Simulation summary

formula & symmetry & method & volume per atom [A^3/atom] \\
\hline
triclinic C$_9$H$_{12}$N$_8$ & P$\bar{1}$ & r²SCAN+rVV10 & 8.9 \\